Calculated properties

rhombohedral ordered MgS0.5Te0.5 [R3m, No. 160]; HSE06@PBE; calculated band-gap energy: 2.23 eV